First-principles data

[HSE06 on r²SCAN geometries] CdTe in F-43m, #216, under equibiaxial tensile strain in the (110) plane, relaxed along the normal (remark: past the first instability in r2SCAN; on a coarse k-mesh that may miss the band edges): band gap at the r2SCAN maximum stress = 0.25 eV
[HSE06 on r²SCAN geometries] BP in F-43m, #216, tensile loading in the [111] direction, uniaxial stress state (remark: on a coarse k-mesh that may miss the band edges): band gap at the r2SCAN maximum stress = 1.44 eV